Simulation summary

Within HSE06 on r2SCAN geometries, an O atom (bonded to 3 In; to 4 In without the defect; 3.62 Å from the defect) at an O vacancy holding two H (charge 0; as two H on metals; the missing O was bonded to 2 In and 1 Ga; nearest metals In at 1.8 Å, Ga at 2.0 Å, In at 2.9 Å, Zn at 3.1 Å and In at 3.3 Å) in amorphous In-Ga-Zn-O (In:Ga:Zn = 3:1:1) (remark: such values missed their lab check; a learned potential made the glass; includes a lasting rearrangement of the glass) is found to have a ¹⁷O quadrupolar coupling constant C_Q of 3.92 MHz. An O atom (bonded to 2 In and 1 Ga; 3.29 Å from the defect) at an O vacancy (charge 0; the missing O was bonded to 2 In and 1 Ga; nearest metals Ga at 1.6 Å, In at 1.7 Å, In at 2.7 Å, In at 2.9 Å and Ga at 3.4 Å) in indium gallium oxide (amorphous, 1 In per 2 Ga) was studied in LAK on r2SCAN geometries (remark: such values missed their lab check; a learned potential made the glass), where its ¹⁷O quadrupolar coupling constant C_Q equals 5.46 MHz. An O atom (neighbours Ga at 1.91 Å (which has 4 O), Ga at 1.92 Å (4 O), Ga at 1.95 Å (5 O); 1.63 Å from the defect) at an O vacancy (charge +2; the missing O was bonded to 2 Ga and 1 Zn; nearest metals Ga at 1.8 Å, Zn at 2.4 Å, Ga at 2.5 Å, Ga at 3.2 Å and Ga at 3.5 Å) in gallium zinc oxide (amorphous, 5 Ga per 1 Zn) was studied in r²SCAN (remark: such values missed their lab check; a learned potential made the glass), where its ¹⁷O quadrupolar coupling constant C_Q equals 5.97 MHz and its EFG tensor asymmetry equals 0.07. Within HSE06 on r2SCAN geometries, an O atom (neighbours Ga at 1.93 Å (which has 4 O), Ga at 1.94 Å (4 O), Ga at 1.97 Å (4 O), Zn at 2.20 Å (4 O); 1.89 Å from the defect) at an O vacancy (charge +2; the missing O was bonded to 2 Ga and 1 Zn; nearest metals Ga at 1.7 Å, Ga at 2.0 Å, Zn at 2.3 Å, Ga at 2.6 Å and Ga at 2.7 Å) in gallium zinc oxide (amorphous, 1 Ga per 1 Zn) (remark: such values missed their lab check; a learned potential made the glass; the sign means little, as η is near 1) is found to have a ¹⁷O quadrupolar coupling constant C_Q of -2.80 MHz and an EFG tensor asymmetry of 0.92. An O atom (bonded to 2 In and 1 Ga at 1.86 to 2.16 Å) in amorphous In-Ga oxide (In:Ga = 1:1) (defect-free, quenched sample 8) was studied in r2SCAN with semicore states (remark: such values missed their lab check; a learned potential made the glass), where its ¹⁷O quadrupolar coupling constant C_Q equals 4.54 MHz. Within r²SCAN, an O atom (bonded to 3 Ga; 3.38 Å from the defect) at an O vacancy (charge 0; the missing O was bonded to 4 Ga; nearest metals Ga at 1.5 Å, Ga at 2.0 Å, Ga at 2.3 Å, Ga at 2.4 Å and Ga at 3.3 Å) in indium gallium oxide (amorphous, 1 In per 5 Ga) (remark: such values missed their lab check; a learned potential made the glass) is found to have a ¹⁷O quadrupolar coupling constant C_Q of 5.03 MHz and an EFG tensor asymmetry of 0.24. Within r2SCAN with semicore states, an O atom (bonded to 3 Zn at 1.86 to 1.90 Å) in amorphous Ga-Zn oxide (Ga:Zn = 2:1) (defect-free, quenched sample 3) (remark: such values missed their lab check; a learned potential made the glass) is found to have a ¹⁷O quadrupolar coupling constant C_Q of 5.51 MHz. An O atom (bonded to 2 In and 2 Zn; to 2 In and 1 Zn without the defect; 2.94 Å from the defect) at interstitial H (charge -1; as H on metal; nearest metals Zn at 1.6 Å, Zn at 1.8 Å, Zn at 2.9 Å, In at 2.9 Å and In at 3.1 Å) in indium zinc oxide (amorphous, 2 In per 1 Zn) was studied in r²SCAN (remark: such values missed their lab check; a learned potential made the glass; usually not the lowest form at this charge), where its ¹⁷O quadrupolar coupling constant C_Q equals 3.58 MHz and its EFG tensor asymmetry equals 0.71. Within r²SCAN, an O atom (neighbours Ga at 1.89 Å (which has 4 O), In at 2.09 Å (6 O), In at 2.25 Å (6 O); 2.84 Å from the defect) at an O vacancy holding one H (charge -1; as H on metal; the missing O was bonded to 3 In and 1 Zn; nearest metals In at 1.8 Å, In at 2.2 Å, Zn at 2.2 Å, In at 2.3 Å and Zn at 3.7 Å) in amorphous In-Ga-Zn oxide (In:Ga:Zn = 2:1:2) (remark: such values missed their lab check; a learned potential made the glass; it may ionize in a larger cell; metals trap two of the electrons, and in HSE06 such forms are almost never as stable as charge +1) is found to have a ¹⁷O quadrupolar coupling constant C_Q of 4.55 MHz and an EFG tensor asymmetry of 0.12. An O atom (bonded to 1 In and 2 Ga; 2.45 Å from the defect) at an O vacancy holding two H (charge 0; as two H on metals; the missing O was bonded to 2 In and 2 Ga; nearest metals In at 1.9 Å, Ga at 2.1 Å, In at 2.1 Å, Ga at 2.9 Å and Ga at 3.4 Å) in indium gallium oxide (amorphous, 2 In per 1 Ga) was studied in LAK on r2SCAN geometries (remark: such values missed their lab check; a learned potential made the glass; includes a lasting rearrangement of the glass), where its ¹⁷O quadrupolar coupling constant C_Q equals 5.40 MHz. An O atom (bonded to 2 In and 1 Ga; 3.58 Å from the defect) at interstitial H (charge +1; as a hydroxyl; nearest metals Zn at 2.3 Å, Zn at 2.4 Å, Ga at 2.4 Å, Ga at 2.5 Å and In at 3.0 Å) in amorphous In-Ga-Zn-O (In:Ga:Zn = 2:3:1) was studied in LAK on r2SCAN geometries (remark: such values missed their lab check; a learned potential made the glass), where its ¹⁷O quadrupolar coupling constant C_Q equals 5.03 MHz. An O atom (bonded to 1 Ga and 2 Zn; 2.96 Å from the defect) at interstitial H (charge -1; as a hydroxyl; nearest metals Zn at 2.5 Å, Zn at 2.6 Å, Ga at 2.7 Å, Zn at 2.7 Å and Ga at 2.7 Å) in gallium zinc oxide (amorphous, 1 Ga per 2 Zn) was studied in HSE06 on r2SCAN geometries (remark: such values missed their lab check; a learned potential made the glass; metals trap two of the electrons, and in HSE06 such forms are almost never as stable as charge +1; includes a lasting rearrangement of the glass), where its ¹⁷O quadrupolar coupling constant C_Q equals -3.95 MHz.